Co2RuSn (Fm-3m) by PET-OMat-S (machine-learned potential) -> volume 14.0 Å³/atom
CoAgTe4 (P2/m) by BLYP -> volume 29.7 Å³/atom